Calculated properties

bixbyite Y2O3 exposing an adsorbate-free (111) plane, surface Y atom (bonded to 5 O, and to O of the adsorbate; 1.0 Å below the adsorbate-free surface's top heavy atom; one of 3 alike) beside reacted acetic acid (split into C2H3O2 (on Y) and H (on O)), areal coverage of 0.52 per square nanometer
functional: r²SCAN+rVV10
remark: other products may be lower
shortest bond length Y-O: 2.20 Å
longest bond length Y-O: 2.34 Å
bond length Y-O (to the adsorbate): 2.50 Å